Relaxed structures from a DFT study of Co (P63/mmc); in tension along [2-1-13]

They can include metastable forms, forms that only their symmetry keeps from distorting, and reference structures, such as a clean host or a free molecule. Many lattices were held, and may come from another functional.

The crystal (Co, net moment 3.1 μB), relaxed in PBEsol with its tensile strain held at 1% and its other strains free:
{"group": "C2/c", "cell": {"a": 2.461, "b": 4.247, "c": 3.99, "beta": 90.73}, "sites": [["Co", "4e", 0, 0.333, 0.75]]}

The crystal (Co, net moment 3.2 μB), relaxed in PBEsol with its tensile strain held at 2.5% and its other strains free:
{"group": "C2/c", "cell": {"a": 2.467, "b": 4.234, "c": 4.023, "beta": 91.81}, "sites": [["Co", "4e", 0, 0.3327, 0.75]]}

The crystal (Co, net moment 3.2 μB), relaxed in PBEsol with its tensile strain held at 5% and its other strains free:
{"group": "C2/c", "cell": {"a": 2.473, "b": 4.22, "c": 4.079, "beta": 93.61}, "sites": [["Co", "4e", 0, 0.3336, 0.25]]}

The crystal (Co, net moment 3.2 μB), relaxed in PBEsol with its tensile strain held at 7.5% and its other strains free:
{"group": "C2/c", "cell": {"a": 2.471, "b": 4.219, "c": 4.134, "beta": 95.56}, "sites": [["Co", "4e", 0, 0.3371, 0.75]]}

The crystal (Co, net moment 3.2 μB), relaxed in PBEsol with its tensile strain held at 10% and its other strains free:
{"group": "C2/c", "cell": {"a": 2.468, "b": 4.225, "c": 4.187, "beta": 97.63}, "sites": [["Co", "4e", 0, 0.3419, 0.25]]}

The crystal (Co, net moment 3.3 μB), relaxed in PBEsol with its tensile strain held at 12.5% and its other strains free:
{"group": "C2/c", "cell": {"a": 2.45, "b": 4.257, "c": 4.226, "beta": 100.33}, "sites": [["Co", "4e", 0, 0.3509, 0.25]]}

The crystal (Co, net moment 3.2 μB), relaxed in PBEsol with its tensile strain held at 8.75% and its other strains free:
{"group": "C2/c", "cell": {"a": 2.47, "b": 4.221, "c": 4.16, "beta": 96.59}, "sites": [["Co", "4e", 0, 0.3394, 0.75]]}

The crystal (Co, net moment 3.3 μB), relaxed in PBEsol with its tensile strain held at 11.25% and its other strains free:
{"group": "C2/c", "cell": {"a": 2.462, "b": 4.236, "c": 4.209, "beta": 98.86}, "sites": [["Co", "4e", 0, 0.3455, 0.75]]}

The crystal (Co, net moment 3.3 μB), relaxed in PBEsol with its tensile strain held at 11.87% and its other strains free:
{"group": "C2/c", "cell": {"a": 2.457, "b": 4.244, "c": 4.219, "beta": 99.52}, "sites": [["Co", "4e", 0, 0.3478, 0.75]]}

The crystal (Co, net moment 3.2 μB), relaxed in PBEsol with its tensile strain held at 10.64% and its other strains free:
{"group": "C2/c", "cell": {"a": 2.464, "b": 4.231, "c": 4.198, "beta": 98.27}, "sites": [["Co", "4e", 0, 0.3438, 0.25]]}

The crystal (Co, net moment 3.5 μB), relaxed in r2SCAN with its tensile strain held at 1% and its other strains free:
{"group": "C2/c", "cell": {"a": 2.476, "b": 4.262, "c": 4.035, "beta": 90.7}, "sites": [["Co", "4e", 0, 0.3318, 0.75]]}

The crystal (Co, net moment 3.5 μB), relaxed in r2SCAN with its tensile strain held at 2.5% and its other strains free:
{"group": "C2/c", "cell": {"a": 2.48, "b": 4.25, "c": 4.069, "beta": 91.79}, "sites": [["Co", "4e", 0, 0.3315, 0.75]]}

The crystal (Co, net moment 3.6 μB), relaxed in r2SCAN with its tensile strain held at 5% and its other strains free:
{"group": "C2/c", "cell": {"a": 2.475, "b": 4.253, "c": 4.122, "beta": 93.85}, "sites": [["Co", "4e", 0, 0.3351, 0.75]]}

The crystal (Co, net moment 3.6 μB), relaxed in r2SCAN with its tensile strain held at 7.5% and its other strains free:
{"group": "C2/c", "cell": {"a": 2.459, "b": 4.283, "c": 4.171, "beta": 96.23}, "sites": [["Co", "4e", 0, 0.3418, 0.75]]}

The crystal (Co, net moment 3.7 μB), relaxed in r2SCAN with its tensile strain held at 10% and its other strains free:
{"group": "C2/c", "cell": {"a": 2.43, "b": 4.346, "c": 4.207, "beta": 99.2}, "sites": [["Co", "4e", 0, 0.3529, 0.25]]}

The crystal (Co, net moment 3.6 μB), relaxed in r2SCAN with its tensile strain held at 6.25% and its other strains free:
{"group": "C2/c", "cell": {"a": 2.471, "b": 4.261, "c": 4.148, "beta": 94.93}, "sites": [["Co", "4e", 0, 0.3374, 0.75]]}

The crystal (Co, net moment 3.6 μB), relaxed in r2SCAN with its tensile strain held at 8.75% and its other strains free:
{"group": "C2/c", "cell": {"a": 2.439, "b": 4.325, "c": 4.188, "beta": 97.83}, "sites": [["Co", "4e", 0, 0.3484, 0.75]]}

The crystal (Co, net moment 3.6 μB), relaxed in r2SCAN with its tensile strain held at 8.12% and its other strains free:
{"group": "C2/c", "cell": {"a": 2.445, "b": 4.311, "c": 4.178, "beta": 97.11}, "sites": [["Co", "4e", 0, 0.3461, 0.75]]}

The crystal (Co, net moment 3.6 μB), relaxed in r2SCAN with its tensile strain held at 7.81% and its other strains free:
{"group": "C2/c", "cell": {"a": 2.451, "b": 4.298, "c": 4.175, "beta": 96.68}, "sites": [["Co", "4e", 0, 0.3441, 0.25]]}

The crystal (Co, net moment 3.6 μB), relaxed in r2SCAN with its tensile strain held at 6.95% and its other strains free:
{"group": "C2/c", "cell": {"a": 2.466, "b": 4.268, "c": 4.162, "beta": 95.59}, "sites": [["Co", "4e", 0, 0.3392, 0.75]]}

The crystal (Co, net moment 3.3 μB), relaxed in RPBE with its tensile strain held at 1% and its other strains free:
{"group": "C2/c", "cell": {"a": 2.52, "b": 4.349, "c": 4.093, "beta": 90.73}, "sites": [["Co", "4e", 0, 0.3331, 0.25]]}

The crystal (Co, net moment 3.3 μB), relaxed in RPBE with its tensile strain held at 2.5% and its other strains free:
{"group": "C2/c", "cell": {"a": 2.526, "b": 4.336, "c": 4.127, "beta": 91.81}, "sites": [["Co", "4e", 0, 0.3327, 0.75]]}

The crystal (Co, net moment 3.3 μB), relaxed in RPBE with its tensile strain held at 5% and its other strains free:
{"group": "C2/c", "cell": {"a": 2.531, "b": 4.324, "c": 4.184, "beta": 93.64}, "sites": [["Co", "4e", 0, 0.334, 0.75]]}

The crystal (Co, net moment 3.4 μB), relaxed in RPBE with its tensile strain held at 7.5% and its other strains free:
{"group": "C2/c", "cell": {"a": 2.531, "b": 4.322, "c": 4.241, "beta": 95.55}, "sites": [["Co", "4e", 0, 0.3369, 0.75]]}

The crystal (Co, net moment 3.4 μB), relaxed in RPBE with its tensile strain held at 12.5% and its other strains free:
{"group": "C2/c", "cell": {"a": 2.492, "b": 4.392, "c": 4.328, "beta": 100.81}, "sites": [["Co", "4e", 0, 0.3534, 0.75]]}

The crystal (Co, net moment 3.4 μB), relaxed in RPBE with its tensile strain held at 8.75% and its other strains free:
{"group": "C2/c", "cell": {"a": 2.528, "b": 4.328, "c": 4.267, "beta": 96.64}, "sites": [["Co", "4e", 0, 0.3394, 0.75]]}

The crystal (Co, net moment 3.4 μB), relaxed in RPBE with its tensile strain held at 11.25% and its other strains free:
{"group": "C2/c", "cell": {"a": 2.514, "b": 4.353, "c": 4.315, "beta": 99.06}, "sites": [["Co", "4e", 0, 0.3463, 0.75]]}

The crystal (Co, net moment 3.4 μB), relaxed in RPBE with its tensile strain held at 10% and its other strains free:
{"group": "C2/c", "cell": {"a": 2.523, "b": 4.336, "c": 4.293, "beta": 97.74}, "sites": [["Co", "4e", 0, 0.3421, 0.25]]}
